compound & symmetry & case & theory & result \\
\hline
V$_3$GaC & Cmcm & - & r2SCAN & magnetic moment 0.00 Bohr magnetons per atom \\
Na$_3$Cd$_4$SbS$_8$ & P$\bar{4}$3m & (1 1 0) surface & r2SCAN+rVV10 & ionization energy 5.44 eV \\